Simulation summary

rhombohedral AlF3, niobium dopant on an aluminum site; DD-RSH-CAM; distance from the Nb atom to its nearest neighbour, F (charge -1): 2.10 Å; displacement of the Nb atom from the lattice site (charge -1): 0.00 Å; distance from the Nb atom to its nearest neighbour, F (charge -2): 2.02 Å; displacement of the Nb atom from the lattice site (charge -2): 0.57 Å